Calculated properties

At the r2SCAN level, Na2Cs2B10O17(111) (C2/c) shows a surface energy γ of 0.53 J/m².